{"formula": "Fm-3m Cu(100) on an I4/mcm AgAuF4(100) substrate", "xc": "r2SCAN+rVV10", "shortest nearest-neighbor distance across the interface [Å]": 1.98, "interface dipole potential step ΔV [eV]": -2.44}